Computed values

oxidation of the Ge–Si bond in GeH(OH)₂-SiH₃ (a cluster model of SiGe) by aqueous H₂O₂ in the presence of HCl, 3 further explicit waters, etchant at 1 mol/L, its parts already together, multistep oxidation by ωB97M-V/SMD//B3LYP-D4 (remark: this method missed its lab check) => electronic energy of the fourth transition state relative to the separated reactants (Ge-O forms, O-O breaks and 2 H transfers) -4.1 kJ/mol, electronic energy of the post-reactive complex measured from the reactants at infinite separation -512.4 kJ/mol